Calculated properties

Ta₃WMo₂ (Amm2, #38)
functional: EAM (force field)
polycrystalline shear modulus in the Voigt-Reuss-Hill approximation: 95.24 GPa
Hill-averaged Young's modulus: 251.7 GPa
Voigt-Reuss-Hill Poisson ratio ν_VRH: 0.321

Cd₂SSe (P3m1, #156), (11-20)-oriented surface, 8.6 Å thin film
functional: revTPSS
calculated Eg (direct): 1.862 eV